Q: What does CHGNet 0.3.0 (machine-learned potential) give for NdS (Fm-3m) (-1.2% uniaxial strain along [001])?
A: The lowest optical phonon at the zone centre (negative if imaginary) is 188.1 cm⁻¹.

Q: What does r²SCAN give for niobium mononitride (NbN) (I41md) (ε_biax = -0.75% in the (001) plane)?
A: The lowest optical phonon at the zone centre (negative if imaginary) is 222.6 cm⁻¹.

Task: estimate the PET-OMAD-S (machine-learned potential) result for tungsten trisulphide (WS3) (P4/nmm) (remark: doubtful: it relaxed to a cell whose proportions differ from the given one's by over 8%).
Answer: lowest optical phonon at the zone centre (negative if imaginary) -98.83 cm⁻¹

Task: estimate the SevenNet-l3i5 (machine-learned potential) result for PTO (PbTiO3) (Amm2) (ε_biax = +1.5% in the (001) plane).
Answer: lowest optical phonon at the zone centre (negative if imaginary) 39.09 cm⁻¹

Q: What does PET-OMat-S (machine-learned potential) give for ordered Lu3Ga0.5Al0.5C (P4/mmm)?
A: The lowest optical phonon at the zone centre (negative if imaginary) is 58.39 cm⁻¹.

Task: estimate the SevenNet-l3i5 (machine-learned potential) result for NiRuSi4 (R-3m).
Answer: lowest optical phonon at the zone centre (negative if imaginary) 65.25 cm⁻¹

Task: estimate the SevenNet-l3i5 (machine-learned potential) result for AlSiGeNbO8 (I-4m2).
Answer: lowest optical phonon at the zone centre (negative if imaginary) -94.04 cm⁻¹

Q: What does GFN1-xTB (tight binding) give for ordered Ge0.75Si0.25 (R3m) (applied [0001]–[11-20] shear of +2.4%)?
A: The lowest optical phonon at the zone centre (negative if imaginary) is 56.75 cm⁻¹.

Task: estimate the MACE-MPA-0 (machine-learned potential) result for ordered AlAs0.5Sb0.5 (P-4m2).
Answer: lowest optical phonon at the zone centre (negative if imaginary) 81.50 cm⁻¹

Task: estimate the EAM (force field) result for Co2PdPt (C2/m).
Answer: lowest optical phonon at the zone centre (negative if imaginary) 110.0 cm⁻¹

Task: estimate the PET-OMAD-S (machine-learned potential) result for lithium aluminum disulfide (LiAlS2) (Pmmm).
Answer: lowest optical phonon at the zone centre (negative if imaginary) -87.16 cm⁻¹

Task: estimate the GGA-PBE result for ordered Sc0.5Al0.5N (R-3m).
Answer: lowest optical phonon at the zone centre (negative if imaginary) 205.2 cm⁻¹ and mean electronic relative permittivity 8.031

Task: estimate the SevenNet-0+D3(BJ) (machine-learned potential) result for ordered Sn0.5Si0.5O2 (P63mc).
Answer: lowest optical phonon at the zone centre (negative if imaginary) -120.4 cm⁻¹

Task: estimate the GGA-PBE result for MoSiC2 (P-4m2).
Answer: lowest optical phonon at the zone centre (negative if imaginary) 200.8 cm⁻¹

Task: estimate the revPBE result for ordered Ge0.875Si0.125 (Amm2).
Answer: lowest optical phonon at the zone centre (negative if imaginary) 59.88 cm⁻¹

Task: estimate the LDA result for trigonal Se (P3221) (remark: doubtful: it relaxed to a cell whose proportions differ from the given one's by over 8%).
Answer: lowest optical phonon at the zone centre (negative if imaginary) 135.6 cm⁻¹